First-principles data

[SevenNet-l3i5 (machine-learned potential)] CdHgSe2 (P4/mmm), Amm2 symmetry before relaxation: total energy with respect to the P4/mmm structure = 0.00 meV/atom
[GGA-PBE] SrPbSn2O6 (Amm2), +1.5% uniaxial strain along [010]: distance from Sn to its farthest first-shell neighbor = 2.144 Å, average lateral strain = -0.354 %
[GGA-PBE] Ga7AlAs8 (Cm), -1% equibiaxial strain in (100): distance from Ga to its farthest first-shell neighbor = 2.496 Å, ε_zz (z normal to the (100) plane) = 0.466 %
[LDA] GeSiC2 (P-4m2): harmonic mean of the directional hole effective masses = 0.425 m_e